Relaxed structures from a DFT study of interstitial C near the interface of SiO2 on 4H-SiC(1-100)

They can include metastable forms and reference structures, such as a clean host or a free molecule. Learned potentials proposed many of the starting structures, and made any amorphous part.

A periodic cell (C81H4O69Si112, charge -1, net moment 1 μB), relaxed in r2SCAN:
266
Lattice="12.3112 0 0 0 10.0772 0 -0.1149 0.7693 25.09" pbc="T T T"
Si 4.506 5.304 0.182
C 1.438 7.206 0.2
C 4.559 7.213 0.209
H 3.009 10.055 0.184
Si 10.675 5.184 0.287
Si 1.439 5.318 0.281
C 10.599 7.083 0.258
C 7.609 7.465 0.438
C 6.044 4.553 1.013
Si 12.255 2.696 1.142
Si 2.984 2.821 1.123
C 9.105 4.526 1.083
C 12.245 4.585 1.141
Si 2.996 7.787 1.123
Si 12.2 7.786 1.093
Si 6.034 2.683 1.158
Si 9.168 2.698 1.236
C 2.99 4.708 1.179
Si 6.008 7.869 1.204
Si 9.198 7.888 1.218
C 2.997 9.658 1.208
C 6.087 9.726 1.241
C 9.19 9.748 1.236
C 12.195 9.668 1.182
Si 1.452 0.223 2.033
C 1.482 2.121 2.024
C 4.486 2.134 2.032
Si 7.626 0.232 2.12
Si 10.715 0.241 2.116
Si 4.522 0.251 2.059
C 7.597 2.114 2.079
C 10.731 2.12 2.087
Si 6.082 5.238 2.845
Si 9.128 5.24 2.861
Si 12.234 5.232 2.916
Si 3.001 5.278 2.939
C 6.068 7.14 2.936
C 9.162 7.144 2.943
C 12.223 7.134 2.889
C 2.997 7.166 2.923
Si 1.47 2.735 3.81
Si 4.525 2.742 3.808
Si 7.616 2.736 3.829
Si 10.71 2.741 3.836
C 1.464 4.625 3.83
C 4.549 4.628 3.795
C 7.61 4.624 3.789
C 10.681 4.625 3.795
Si 1.454 7.773 3.8
Si 4.534 7.774 3.823
Si 7.62 7.759 3.825
Si 10.707 7.757 3.824
C 1.456 9.663 3.821
C 4.542 9.665 3.834
C 7.632 9.648 3.869
C 10.707 9.648 3.865
Si 2.999 0.209 4.71
Si 6.083 0.21 4.718
Si 9.173 0.206 4.74
Si 12.245 0.21 4.73
C 2.998 2.106 4.707
C 6.074 2.106 4.694
C 9.168 2.105 4.719
C 12.246 2.108 4.717
Si 1.468 5.247 5.604
Si 4.556 5.247 5.577
Si 7.629 5.247 5.575
Si 10.703 5.248 5.579
C 1.469 7.142 5.596
C 4.551 7.142 5.6
C 7.638 7.138 5.601
C 10.717 7.138 5.604
Si 3.006 2.724 6.475
Si 6.093 2.722 6.46
Si 9.18 2.724 6.491
Si 12.246 2.726 6.487
C 3.019 4.614 6.489
C 6.091 4.61 6.46
C 9.175 4.613 6.476
C 12.235 4.615 6.492
Si 3.015 7.759 6.49
Si 6.101 7.761 6.479
Si 9.182 7.761 6.491
Si 12.249 7.76 6.5
C 3.009 9.648 6.491
C 6.1 9.649 6.491
C 9.187 9.649 6.512
C 12.253 9.648 6.506
C 4.556 2.093 7.331
C 1.465 2.095 7.368
C 7.635 2.094 7.354
C 10.722 2.103 7.401
Si 1.476 10.277 7.387
Si 4.557 10.273 7.361
Si 7.645 10.277 7.376
Si 10.726 10.281 7.404
Si 6.102 5.235 8.23
C 6.123 7.127 8.248
Si 3.031 5.234 8.278
Si 9.189 5.239 8.258
Si 12.241 5.237 8.277
C 3.034 7.128 8.277
C 9.195 7.132 8.268
C 12.256 7.13 8.288
Si 1.466 2.706 9.137
Si 4.571 2.712 9.085
Si 7.644 2.715 9.123
C 1.471 4.596 9.149
C 7.638 4.602 9.094
Si 4.601 7.739 9.146
C 4.577 9.624 9.129
C 7.665 9.641 9.149
Si 10.733 2.72 9.191
C 4.589 4.601 9.165
C 10.71 4.612 9.208
Si 1.493 7.751 9.163
Si 7.659 7.755 9.15
Si 10.717 7.756 9.185
C 1.484 9.637 9.167
C 10.744 9.646 9.186
C 3.032 2.054 9.923
C 6.091 2.075 9.96
C 9.179 2.083 10.022
Si 3.044 10.233 10.019
Si 6.114 10.267 10
C -0.032 2.102 10.121
Si -0.032 10.274 10.103
Si 9.204 10.278 10.054
Si 7.641 5.236 10.842
Si 1.479 5.237 10.919
C 1.511 7.128 10.942
C 4.657 7.114 10.932
C 7.676 7.134 10.931
Si 4.641 5.22 10.981
Si 10.715 5.257 11.016
C 10.711 7.151 10.989
Si 3.027 2.697 11.625
Si 6.061 2.673 11.715
C 3.029 4.589 11.748
Si 9.204 2.68 11.796
C 9.12 4.557 11.768
Si 3.106 7.699 11.782
Si -0.036 7.761 11.822
Si 6.172 7.798 11.833
C 3.073 9.569 11.8
C 6.136 9.672 11.766
C 9.222 9.692 11.844
Si -0.02 2.749 11.942
C 6.205 4.547 11.857
C -0.045 4.644 11.921
Si 9.176 7.815 11.864
C -0.01 9.624 11.905
C 4.511 2.087 12.59
C 7.598 2.105 12.631
C 1.61 2.041 12.677
C 10.726 2.082 12.726
Si 1.585 10.207 12.735
Si 4.593 10.273 12.659
Si 7.648 10.315 12.684
Si 10.77 10.284 12.807
O 8.704 4.931 13.14
O 3.283 6.933 13.239
O 12.22 7.089 13.318
Si 7.162 4.439 13.52
Si 3.001 5.338 13.458
O 6.394 7.476 13.455
O 8.991 7.542 13.488
Si 0.088 5.49 13.606
H 10.652 2.475 13.75
O 7.305 2.826 13.882
O 2.131 2.531 13.969
Si 3.78 2.772 14.135
H 4.639 9.816 14.061
O 1.571 5.253 14.19
O 7.619 9.688 14.193
O 4.022 4.401 14.318
Si 7.677 8.054 14.332
O 1.826 9.69 14.259
O 10.884 9.809 14.371
O 11.406 5.007 14.773
O 6.688 5.116 14.863
O 4.255 2.053 15.471
Si 1.878 8.954 15.715
O 2.894 7.682 15.838
O 7.723 7.728 15.908
O 0.345 8.47 15.94
Si 11.278 9.326 15.879
Si 11.404 4.593 16.339
O 11.095 3.002 16.417
Si 6.2 5.126 16.403
O 5.195 6.388 16.471
O 10.086 8.476 16.512
O 2.38 10.035 16.824
O 11.543 10.592 16.834
Si 4.278 2.802 16.911
O 5.569 3.741 16.942
Si 4.131 7.508 16.908
O 3.041 3.836 17.049
O 10.211 5.382 17.048
O 0.524 4.848 17.09
O 4.751 9.027 17.074
Si 8.639 8.232 17.193
O 7.533 5.171 17.261
Si 11.793 1.955 17.441
O 1.046 2.337 17.594
Si 1.614 3.847 17.783
Si 3.714 10.105 17.778
O 4.255 1.553 17.935
O 8.013 9.569 17.864
Si 8.911 5.442 18.008
O 8.79 7.051 18.323
O 3.545 7.091 18.352
O 11.204 2.133 18.922
O 9.072 4.269 19.118
O 1.89 4.21 19.327
O 3.414 9.552 19.263
Si 8.265 10.085 19.418
O 9.867 9.71 19.534
O 8.115 1.666 19.591
Si 3.755 8 19.708
O 0.024 8.314 19.961
Si 8.696 3.087 20.211
O 5.238 7.867 20.23
O 7.259 9.264 20.361
Si 11.416 2.11 20.532
Si 11.082 9.246 20.502
O 2.541 7.525 20.673
Si 1.3 4.342 20.827
O 0.594 5.803 20.926
O 0.262 3.117 21.04
Si 0.959 7.394 20.956
O 11.731 10.668 21.006
O 10.008 2.669 21.08
O 7.765 3.883 21.268
O 6.871 6.355 21.282
Si 6.567 8.017 21.338
O 10.404 8.281 21.557
O 2.503 4.149 21.93
Si 7.788 5.298 22.087
O 9.244 6.048 22.307
O 7.935 8.303 22.441
O 0.692 7.946 22.461
Si 9.387 7.665 22.631
O 5.493 8.244 22.603
O 2.947 9.021 23.163
Si 2.746 4.533 23.478
O 7.328 4.826 23.599
Si 1.404 8.821 23.6
Si 4.495 8.901 23.624
O 0.733 10.322 23.68
O 4.074 5.463 23.761
O 4.966 10.474 23.759
O 7.62 0.85 23.941
O 10.459 0.862 23.883
O 1.438 5.427 23.88
O 10.286 8.16 23.948
H 10.692 5.51 23.985
Si 6.135 1.101 24.601
Si 11.947 1.062 24.55
Si 9.052 1.209 24.623
O 2.844 3.292 24.57
C 7.618 7.309 24.632
O 5.9 2.704 24.781
O 12.173 2.684 24.758
O 9.074 2.827 24.826
Si 7.462 5.601 25.021

A periodic cell (C81H4O69Si112, charge +2), relaxed in r2SCAN:
266
Lattice="12.3112 0 0 0 10.0772 0 -0.1149 0.7693 25.09" pbc="T T T"
Si 7.618 5.026 0.184
Si 4.501 5.26 0.174
C 1.466 7.168 0.193
C 4.597 7.174 0.159
H 3.023 10.027 0.169
Si 1.47 5.275 0.29
C 10.713 7.011 0.347
C 7.621 7.09 0.294
Si 10.742 5.118 0.359
C 6.063 4.56 1.032
Si 12.285 2.636 1.148
Si 6.079 2.656 1.147
Si 3.008 2.773 1.106
C 9.138 4.541 1.131
Si 3.017 7.755 1.123
Si 9.169 2.672 1.235
C 12.289 4.526 1.163
C 3.018 4.667 1.178
Si 6.005 7.797 1.203
Si 12.282 7.752 1.172
C 3.026 9.621 1.19
C 6.144 9.644 1.187
C 12.219 9.627 1.179
C 9.181 9.656 1.191
Si 9.278 7.811 1.25
Si 1.484 0.187 2.045
Si 4.553 0.203 2.049
C 1.513 2.078 2.018
C 4.532 2.096 2
Si 7.646 0.186 2.122
Si 10.73 0.188 2.113
C 7.619 2.076 2.072
C 10.729 2.079 2.066
Si 3.024 5.241 2.949
Si 6.09 5.202 2.9
Si 9.164 5.2 2.939
C 3.029 7.131 2.909
C 6.105 7.103 2.909
C 9.178 7.102 2.936
C 12.265 7.094 2.925
Si 12.271 5.191 2.951
Si 1.497 2.699 3.818
Si 4.551 2.701 3.81
Si 7.636 2.696 3.848
Si 10.727 2.697 3.846
C 1.495 4.588 3.836
C 4.566 4.59 3.801
C 7.628 4.588 3.802
C 10.712 4.586 3.811
Si 1.493 7.742 3.831
Si 4.553 7.748 3.827
Si 7.639 7.737 3.844
Si 10.745 7.732 3.849
C 1.482 9.629 3.818
C 4.571 9.634 3.815
C 7.652 9.617 3.858
C 10.722 9.616 3.855
Si 3.023 0.179 4.717
Si 6.102 0.181 4.729
Si 12.269 0.18 4.737
C 3.025 2.073 4.698
C 6.094 2.074 4.692
C 9.186 2.073 4.717
C 12.266 2.076 4.707
Si 9.191 0.177 4.753
Si 1.49 5.218 5.623
Si 4.57 5.217 5.597
Si 7.643 5.217 5.605
Si 10.723 5.216 5.608
C 1.494 7.113 5.603
C 4.573 7.113 5.587
C 7.654 7.109 5.596
C 10.728 7.107 5.603
Si 3.025 2.697 6.483
Si 6.107 2.695 6.474
Si 9.195 2.697 6.507
Si 12.261 2.699 6.495
C 3.035 4.586 6.493
C 6.104 4.583 6.466
C 9.19 4.586 6.482
C 12.254 4.588 6.495
Si 3.036 7.734 6.501
Si 6.115 7.737 6.491
Si 9.194 7.737 6.506
Si 12.266 7.736 6.512
C 3.028 9.623 6.485
C 6.115 9.623 6.487
C 9.199 9.623 6.509
C 12.265 9.623 6.5
C 4.571 2.068 7.33
C 1.48 2.071 7.36
C 7.649 2.071 7.356
C 10.736 2.08 7.399
Si 1.49 10.255 7.391
Si 4.572 10.251 7.371
Si 7.657 10.255 7.388
Si 10.738 10.259 7.412
Si 6.109 5.214 8.247
C 6.133 7.106 8.248
Si 3.041 5.213 8.293
Si 9.198 5.219 8.276
Si 12.25 5.217 8.291
C 3.047 7.108 8.275
C 9.201 7.112 8.271
C 12.261 7.11 8.287
Si 1.474 2.689 9.14
Si 4.581 2.694 9.093
Si 7.652 2.697 9.135
C 7.645 4.584 9.099
C 4.584 9.605 9.129
Si 10.741 2.704 9.2
C 1.478 4.579 9.151
C 4.596 4.583 9.17
C 10.718 4.596 9.212
Si 1.502 7.735 9.164
Si 4.61 7.722 9.155
Si 7.665 7.738 9.164
Si 10.721 7.74 9.195
C 1.489 9.621 9.162
C 7.67 9.623 9.152
C 10.746 9.628 9.183
C 3.039 2.037 9.918
C 6.099 2.058 9.963
C 9.186 2.068 10.026
Si 3.049 10.217 10.022
Si 6.119 10.252 10.009
C -0.026 2.09 10.117
Si -0.033 10.264 10.1
Si 9.207 10.263 10.063
Si 1.478 5.226 10.926
Si 7.641 5.224 10.853
C 1.512 7.117 10.934
C 4.657 7.101 10.935
C 7.676 7.121 10.941
Si 4.642 5.208 10.992
Si 10.715 5.248 11.027
C 10.708 7.141 10.998
Si 3.028 2.688 11.62
Si 6.062 2.662 11.721
C 3.027 4.576 11.749
Si 9.204 2.672 11.804
C 9.119 4.548 11.774
Si 3.103 7.686 11.785
Si -0.033 7.76 11.815
Si 6.168 7.787 11.841
C 3.067 9.556 11.8
C 6.133 9.66 11.772
Si -0.02 2.747 11.944
C 6.203 4.536 11.862
C -0.048 4.642 11.93
Si 9.173 7.805 11.884
C -0.024 9.62 11.894
C 9.217 9.682 11.851
C 4.51 2.074 12.586
C 7.598 2.099 12.638
C 1.607 2.038 12.663
C 10.728 2.079 12.726
Si 1.567 10.211 12.705
Si 4.586 10.262 12.661
Si 7.643 10.311 12.691
Si 10.759 10.284 12.809
O 8.701 4.928 13.145
O 3.276 6.913 13.237
O 12.249 7.106 13.316
Si 7.161 4.432 13.525
Si 2.99 5.319 13.461
O 6.379 7.471 13.467
O 8.975 7.541 13.514
Si 0.085 5.508 13.612
H 10.654 2.472 13.751
O 7.303 2.82 13.889
O 2.127 2.512 13.96
Si 3.774 2.758 14.123
H 4.62 9.804 14.065
O 1.56 5.23 14.201
O 1.739 9.703 14.235
O 7.605 9.692 14.204
O 4.016 4.387 14.322
Si 7.654 8.061 14.342
O 10.836 9.831 14.387
O 11.367 5.111 14.787
O 6.688 5.114 14.874
O 4.242 2.041 15.469
Si 1.78 8.974 15.674
O 2.806 7.709 15.757
O 7.662 7.764 15.937
Si 11.206 9.379 15.902
O 0.256 8.497 15.968
O 11.095 3.041 16.334
Si 11.359 4.643 16.328
Si 6.136 5.138 16.384
O 5.112 6.392 16.435
O 9.986 8.602 16.591
Si 4.032 7.511 16.809
O 2.299 10.063 16.776
O 11.503 0.558 16.873
Si 4.231 2.813 16.89
O 2.981 3.833 17.012
O 5.516 3.759 16.954
O 0.468 4.894 17.108
O 10.141 5.352 17.099
O 4.663 9.017 17.061
Si 8.543 8.276 17.229
O 7.432 5.236 17.304
Si 11.735 2.025 17.413
O 0.977 2.387 17.688
Si 3.631 10.135 17.707
Si 1.574 3.897 17.773
O 4.197 1.562 17.925
Si 8.825 5.476 18.019
O 7.834 9.558 17.988
O 3.36 7.082 18.233
O 8.734 7.088 18.357
O 11.046 2.281 18.86
O 8.912 4.337 19.198
O 3.295 9.573 19.201
O 1.902 4.316 19.304
Si 3.536 8.007 19.544
O 9.785 9.797 19.511
Si 8.18 10.143 19.478
O 7.994 1.706 19.769
O 12.185 8.289 19.968
O 5.053 7.807 20.068
Si 8.636 3.161 20.3
Si 11.375 2.229 20.442
Si 11.069 9.4 20.399
O 2.434 7.541 20.614
O 7.274 9.252 20.561
O 11.784 0.702 20.837
Si 1.294 4.386 20.788
O 0.515 5.815 20.938
Si 0.868 7.394 20.931
O 0.234 3.187 20.979
O 9.98 2.722 21.103
Si 6.275 8.042 21.064
O 7.07 6.625 21.257
O 7.821 4.042 21.461
O 10.309 8.7 21.637
O 2.49 4.177 21.901
Si 7.91 5.524 22.087
O 9.444 6.196 22.18
O 0.631 7.949 22.443
O 5.586 8.288 22.543
Si 9.904 7.641 22.676
O 8.242 8.334 23.08
O 2.959 8.93 23.105
Si 2.747 4.508 23.456
Si 1.407 8.781 23.588
Si 4.497 8.884 23.585
O 4.095 5.428 23.746
O 7.472 5.51 23.677
O 0.762 10.291 23.665
O 4.984 10.448 23.723
O 7.643 0.787 23.91
O 10.475 0.823 23.88
O 1.452 5.415 23.877
H 10.664 5.483 24.034
O 10.639 8.085 24.017
C 7.797 8.175 24.172
Si 11.978 1.023 24.548
O 2.858 3.265 24.543
Si 6.151 1.084 24.573
Si 9.073 1.198 24.608
O 5.976 2.695 24.747
O 12.186 2.643 24.752
O 9.046 2.815 24.807

A periodic cell (C81H4O69Si112, charge +1, net moment 1 μB), relaxed in r2SCAN:
266
Lattice="12.3112 0 0 0 10.0772 0 -0.1149 0.7693 25.09" pbc="T T T"
Si 7.638 5.123 0.196
Si 4.52 5.266 0.178
C 1.47 7.169 0.203
C 4.605 7.177 0.158
H 3.03 10.025 0.17
Si 1.476 5.278 0.295
C 7.648 7.09 0.306
Si 10.745 5.121 0.361
C 10.718 7.012 0.352
C 6.08 4.57 1.039
Si 6.091 2.672 1.142
Si 3.018 2.774 1.112
C 9.148 4.54 1.141
Si 3.034 7.753 1.117
Si 12.29 2.637 1.154
Si 9.177 2.684 1.237
C 12.297 4.525 1.167
C 3.027 4.667 1.179
Si 12.275 7.749 1.171
Si 6.072 7.766 1.179
Si 9.228 7.769 1.208
C 3.033 9.621 1.192
C 6.149 9.64 1.186
C 9.186 9.646 1.186
C 12.223 9.626 1.184
Si 1.49 0.184 2.042
Si 4.57 0.2 2.039
C 1.521 2.077 2.023
C 4.542 2.097 2.002
Si 7.653 0.182 2.109
Si 10.724 0.179 2.106
C 7.627 2.076 2.072
C 10.735 2.075 2.071
Si 3.032 5.241 2.948
Si 6.097 5.206 2.896
Si 9.171 5.204 2.934
Si 12.276 5.191 2.949
C 3.035 7.13 2.91
C 6.104 7.104 2.921
C 9.185 7.103 2.938
C 12.27 7.093 2.929
Si 1.503 2.697 3.817
Si 4.557 2.7 3.805
Si 7.642 2.696 3.841
Si 10.733 2.695 3.842
C 1.501 4.587 3.838
C 4.571 4.589 3.805
C 7.635 4.586 3.806
C 10.719 4.584 3.816
Si 1.498 7.739 3.825
Si 4.565 7.745 3.821
Si 7.645 7.731 3.836
Si 10.739 7.727 3.84
C 1.487 9.627 3.819
C 4.577 9.634 3.815
C 7.657 9.616 3.855
C 10.726 9.613 3.855
Si 3.03 0.177 4.711
Si 6.109 0.179 4.721
Si 9.195 0.174 4.746
Si 12.271 0.176 4.73
C 3.031 2.072 4.7
C 6.1 2.072 4.693
C 9.191 2.071 4.719
C 12.272 2.074 4.71
Si 1.495 5.217 5.62
Si 4.575 5.217 5.593
Si 7.649 5.216 5.599
Si 10.728 5.215 5.604
C 1.498 7.111 5.605
C 4.576 7.113 5.591
C 7.659 7.108 5.598
C 10.733 7.106 5.605
Si 3.03 2.695 6.479
Si 6.112 2.694 6.468
Si 9.199 2.696 6.501
Si 12.266 2.698 6.491
C 3.04 4.585 6.496
C 6.109 4.582 6.467
C 9.195 4.585 6.484
C 12.259 4.587 6.498
Si 3.04 7.733 6.498
Si 6.12 7.735 6.486
Si 9.199 7.734 6.501
Si 12.269 7.733 6.507
C 3.033 9.621 6.485
C 6.12 9.622 6.486
C 9.203 9.622 6.509
C 12.27 9.621 6.5
C 4.577 2.067 7.33
C 1.485 2.07 7.362
C 7.654 2.07 7.356
C 10.741 2.078 7.4
Si 4.577 10.249 7.365
Si 1.494 10.253 7.386
Si 7.661 10.253 7.382
Si 10.742 10.257 7.406
Si 6.114 5.213 8.243
C 6.136 7.105 8.249
Si 3.045 5.212 8.29
Si 9.202 5.218 8.271
Si 12.254 5.216 8.288
C 3.051 7.107 8.277
C 9.205 7.111 8.272
C 12.265 7.109 8.288
Si 1.478 2.688 9.136
Si 4.585 2.693 9.088
Si 7.656 2.696 9.13
C 7.649 4.583 9.1
C 4.588 9.604 9.128
Si 10.745 2.703 9.195
C 1.482 4.577 9.153
C 4.6 4.582 9.171
C 10.722 4.594 9.213
Si 1.505 7.733 9.162
Si 4.614 7.721 9.151
Si 7.669 7.737 9.161
Si 10.725 7.738 9.192
C 1.492 9.619 9.161
C 7.674 9.621 9.151
C 10.75 9.627 9.183
C 3.043 2.035 9.917
C 6.103 2.057 9.962
C 9.19 2.067 10.026
Si 3.053 10.215 10.017
Si 6.122 10.251 10.005
C -0.022 2.089 10.116
Si -0.029 10.262 10.096
Si 9.211 10.261 10.059
Si 1.48 5.225 10.924
Si 7.645 5.222 10.851
C 1.514 7.115 10.936
C 4.661 7.1 10.934
C 7.679 7.12 10.942
Si 4.645 5.207 10.989
Si 10.717 5.247 11.024
C 10.711 7.139 10.998
Si 3.031 2.687 11.617
Si 6.065 2.662 11.718
C 3.031 4.575 11.748
Si 9.207 2.671 11.801
C 9.122 4.547 11.774
Si 3.107 7.684 11.782
Si -0.031 7.757 11.815
Si 6.171 7.786 11.839
C 3.07 9.555 11.799
C 6.136 9.659 11.77
C 9.22 9.681 11.849
Si -0.018 2.745 11.94
C 6.206 4.536 11.862
C -0.046 4.641 11.932
Si 9.175 7.803 11.882
C -0.021 9.618 11.892
C 4.513 2.074 12.586
C 7.601 2.098 12.637
C 1.611 2.038 12.659
C 10.731 2.077 12.725
Si 1.569 10.211 12.7
Si 4.589 10.261 12.658
Si 7.646 10.31 12.687
Si 10.762 10.282 12.806
O 8.704 4.926 13.147
O 3.28 6.911 13.234
O -0.062 7.103 13.318
Si 7.162 4.431 13.525
Si 2.992 5.318 13.458
O 6.383 7.472 13.467
O 8.978 7.542 13.513
Si 0.086 5.504 13.615
H 10.658 2.47 13.749
O 7.307 2.819 13.889
O 2.129 2.511 13.958
Si 3.775 2.757 14.122
H 4.623 9.805 14.063
O 1.563 5.23 14.201
O 1.738 9.711 14.233
O 7.609 9.693 14.201
O 4.017 4.385 14.322
Si 7.658 8.062 14.342
O 10.837 9.829 14.384
O 11.375 5.106 14.795
O 6.687 5.109 14.874
O 4.239 2.042 15.469
O 2.81 7.714 15.735
Si 1.781 8.977 15.669
O 7.664 7.768 15.937
Si 11.207 9.378 15.9
O 0.259 8.496 15.962
O 11.091 3.041 16.349
Si 11.357 4.642 16.34
Si 6.135 5.137 16.386
O 5.105 6.388 16.434
O 9.989 8.596 16.585
Si 4.023 7.509 16.802
O 2.3 10.061 16.773
O 11.504 0.559 16.864
Si 4.228 2.81 16.893
O 2.979 3.83 17.02
O 5.514 3.757 16.953
O 0.467 4.891 17.119
O 10.137 5.354 17.103
O 4.66 9.011 17.055
Si 8.545 8.282 17.232
O 7.431 5.239 17.303
Si 11.733 2.02 17.425
O 0.977 2.383 17.687
Si 3.631 10.128 17.709
Si 1.572 3.892 17.787
O 4.198 1.556 17.923
Si 8.822 5.477 18.029
O 7.845 9.572 17.978
O 3.319 7.084 18.209
O 8.73 7.09 18.355
O 11.05 2.265 18.872
O 8.906 4.332 19.197
O 3.293 9.563 19.199
O 1.903 4.304 19.316
Si 3.526 7.989 19.533
O 9.773 9.789 19.528
Si 8.171 10.143 19.485
O 7.989 1.71 19.778
O 5.06 7.769 19.991
O 12.16 8.28 19.999
Si 8.626 3.17 20.32
Si 11.368 2.217 20.459
O 7.239 9.246 20.529
Si 11.037 9.382 20.45
O 2.422 7.534 20.604
Si 1.293 4.378 20.805
O 11.762 0.691 20.862
O 0.518 5.805 20.946
O 0.236 3.173 20.982
Si 0.856 7.39 20.951
Si 6.252 8.023 21.033
O 9.977 2.729 21.108
O 7.041 6.609 21.247
O 7.816 4.054 21.47
O 10.268 8.697 21.674
O 2.492 4.168 21.912
Si 7.897 5.54 22.116
O 9.416 6.218 22.198
O 0.646 7.947 22.457
O 5.484 8.277 22.455
Si 9.764 7.692 22.743
O 8.197 8.331 23.1
O 2.953 8.955 23.123
Si 2.755 4.507 23.468
Si 1.407 8.785 23.604
Si 4.498 8.887 23.584
O 7.451 5.518 23.696
O 0.761 10.294 23.67
O 5.003 10.447 23.708
O 4.105 5.419 23.753
O 7.655 0.845 23.894
O 10.482 0.834 23.879
O 1.461 5.415 23.882
H 10.668 5.472 24.041
O 10.644 8.082 24.023
C 7.488 8.388 24.117
Si 11.979 1.024 24.555
Si 6.16 1.083 24.574
Si 9.082 1.207 24.614
O 2.86 3.26 24.551
O -0.115 2.644 24.759
O 5.968 2.696 24.751
O 9.071 2.825 24.814
